Calculated properties

InAl2As3 (P3m1, trigonal), Zn_Al defect (site 2 of 2), 1 out of 8 by PBEsol => ΔE_sub 1.0 eV
AgCuIn2Te4 (I-4), Cd substituting for In (site 1 of 2), 1 in 8 by TPSS (remark: doubtful: it includes the strain energy of another functional's geometry) => ΔE_sub 0.2 eV
Hf2ZrS6 (P-3m1, trigonal), As_S defect (site 1 of 3), 1 out of 24 by PBE+D3(BJ) => ΔE_sub 2.8 eV
ordered In0.75Ga0.25Se0.5S0.5 (P3m1, trigonal), Zn_Ga defect, -3% biaxial strain in the (0001) plane, 1/4 doping by PBE+D3 (remark: doubtful: it includes the strain energy of another functional's geometry) => ΔE_sub 0.7 eV
2H-SnS2 (P-3m1), N substituting for S, under +1.6% of biaxial strain in the (0001) plane, 1 in 18 by SevenNet-l3i5 (machine-learned potential) (remark: doubtful: it includes the strain energy of another functional's geometry) => ΔE_sub 2.5 eV
NbTi3C4 (Pmmm, orthorhombic), N_C defect (site 3 of 3), 1 out of 16 by PET-MAD-S 1.6 (machine-learned potential) => ΔE_sub -1.8 eV
ZrSiC2 (R3m, rhombohedral), Al_Si defect, 1 out of 7 by MACE-MPA-0 (machine-learned potential) => ΔE_sub -0.1 eV
MoSeTe (P-3m1), P substituting for Se, 1 in 8 by r2SCAN (remark: doubtful: it includes the strain energy of another functional's geometry) => ΔE_sub 1.1 eV